Calculated properties

Calculations on interstitial H near the interface of amorphous SiO2 on amorphous InGaZnO4 (model 2) (1.5 Å into the amorphous SiO2 from interface 1, bonded to 1 O at charge +1, bonded to 1 O at charge -1) with TASK (remark: one site in one model; one charge is only metastable; the H stays a proton, with its electrons on the stack's own atoms; its depth differs with its charge; the same calculation in HSE06 missed its lab check) yield a +1/0 CTL referenced to the VBM of amorphous InGaZnO4 of 3.14 eV.